Calculated properties

At the PBE level, ordered Mg0.25Cd0.25Zn0.5O in No. 156 (P3m1-type order, 30% pairs of dissimilar atoms) shows a total energy minus that of the P3m1 configuration in which 20% of pairs are unlike of -5.123 meV/atom.
At the MACE-MPA-0 (machine-learned potential) level, InGaAl2Sb4 in P3m1 (P3m1 order with 30% unlike pairs) shows a total energy minus that of the P3m1 configuration in which 20% of pairs are unlike of -0.976 meV/atom.
At the r2SCAN level, SnSSe in P3m1 (P3m1 order with 10% unlike pairs) (remark: doubtful: it includes the strain energy of another functional's geometry) shows a total energy minus that of the P3m1 configuration in which 20% of pairs are unlike of 0.062 meV/atom.
At the r2SCAN level, Cd2HgZnTe4 in P3m1 (P3m1 order with 40% unlike pairs) shows a total energy minus that of the P3m1 configuration in which 20% of pairs are unlike of 0.982 meV/atom.
According to rev-vdW-DF2, Ge2BiAsTe5 in No. 156 (P3m1-type order, 40% pairs of dissimilar atoms) has a total energy minus that of the P3m1 configuration in which 20% of pairs are unlike of 4.441 meV/atom.
At the PBEsol level, ordered Cd0.25Hg0.25Zn0.5Se in No. 156 (P3m1-type order, 10% pairs of dissimilar atoms) shows a total energy minus that of the P3m1 configuration in which 20% of pairs are unlike of 0.434 meV/atom.
At the Stillinger-Weber (force field) level, ordered HgS0.5Se0.25Te0.25 in No. 156 (P3m1-type order, 40% pairs of dissimilar atoms) shows a total energy minus that of the P3m1 configuration in which 20% of pairs are unlike of 0.136 meV/atom.
According to PBE, ordered CdS0.25Se0.25Te0.5 in No. 156 (P3m1-type order, 40% pairs of dissimilar atoms) has a total energy minus that of the P3m1 configuration in which 20% of pairs are unlike of 2.204 meV/atom.
At the PET-OMat-S (machine-learned potential) level, Zr2SeTe3 in P-6m2 (P3m1 order with 15% unlike pairs) (remark: doubtful: it includes the strain energy of another functional's geometry) shows a total energy minus that of the P3m1 configuration in which 20% of pairs are unlike of 8.155 meV/atom.